Task: estimate the r2SCAN meta-GGA result for wurtz-stannite CZSiS.
Answer: abs(C<sub>Q</sub>) for Zn 4.37 MHz, highest-frequency Zn NQR line 1.27 MHz, EFG tensor eigenvalue V<sub>zz</sub> for Si 0.31 ×10²¹ V/m² and asymmetry parameter of the electric field gradient at Si 0.05